DFT (r2SCAN) run on Cs₂NaCoH₆ (space group #164) finished: mean Bader charge (Cs) = 0.80 e, mean Bader charge (Na) = 0.82 e, mean Bader charge (Co) = 0.46 e, mean Bader charge (H) = -0.48 e
DFT (r2SCAN) run on Ta₂NiIr (space group #123) finished: mean Bader charge (Ta) = 1.04 e, mean Bader charge (Ni) = -0.50 e, mean Bader charge (Ir) = -1.58 e
DFT (r2SCAN) run on DyTiSi (space group #129) finished: mean Bader charge (Dy) = 1.38 e, mean Bader charge (Ti) = 0.87 e, mean Bader charge (Si) = -2.24 e
DFT (r2SCAN) run on Rb₃CmV₂O₈ (space group #164) finished: mean Bader charge (Rb) = 0.87 e, mean Bader charge (Cm) = 2.19 e, mean Bader charge (V) = 2.23 e, mean Bader charge (O) = -1.16 e
DFT (r2SCAN) run on K3TcO2(CN)4 (space group P-1) finished: mean Bader charge (K) = 0.89 e, mean Bader charge (Tc) = 2.05 e, mean Bader charge (C) = 0.76 e, mean Bader charge (O) = -0.93 e, mean Bader charge (N) = -1.48 e
DFT (r2SCAN) run on Sc₃Ir₂Ga₄ (space group #12) finished: mean Bader charge (Sc) = 1.58 e, mean Bader charge (Ir) = -1.87 e, mean Bader charge (Ga) = -0.25 e
DFT (r2SCAN) run on CaBi₃O₆ (space group #148) finished: mean Bader charge (Ca) = 1.60 e, mean Bader charge (Bi) = 1.97 e, mean Bader charge (O) = -1.25 e
r²SCAN+rVV10 run on K2PbThTe4 (space group P2/m) finished: mean Bader charge (K) = 0.79 e, mean Bader charge (Pb) = 0.81 e, mean Bader charge (Th) = 2.07 e, mean Bader charge (Te) = -1.12 e
DFT (r2SCAN) run on VCrRhPt (space group #119) finished: mean Bader charge (V) = 1.16 e, mean Bader charge (Cr) = 0.83 e, mean Bader charge (Rh) = -0.73 e, mean Bader charge (Pt) = -1.26 e
r²SCAN+rVV10 run on IrV₂S₆ (space group #2) finished: mean Bader charge (Ir) = 0.50 e, mean Bader charge (V) = 1.59 e, mean Bader charge (S) = -0.61 e
DFT (r2SCAN) run on La₂IrCu (space group #38) finished: mean Bader charge (La) = 1.31 e, mean Bader charge (Ir) = -1.74 e, mean Bader charge (Cu) = -0.88 e
DFT (r2SCAN) run on CaMg₆Zn₆ (space group #191) finished: mean Bader charge (Ca) = 1.22 e, mean Bader charge (Mg) = 1.33 e, mean Bader charge (Zn) = -1.50 e